DFT results

## Hf3RhCu2 (P4/mmm)
PBEsol results
energy of formation: -0.3 eV per atom

## Al2 Ca1 Mg1 Zn2 (#164)
MACE-MPA-0 (machine-learned potential) results
volume: 20 Å³ per atom

## As1 Cu2 La1 Si1 (#107)
PBEsol results
lowest optical phonon at the zone centre (negative if imaginary): -43.46 cm⁻¹

## rhombohedral Sb (R-3m), +1% biaxial strain in the (11-20) plane, other dimensions held
PBEsol+SOC results
remark: doubtful: the k-mesh, or the interpolation on it, may be too coarse
density of states within about 0.2 eV of the Fermi level: 0.064 states/eV per atom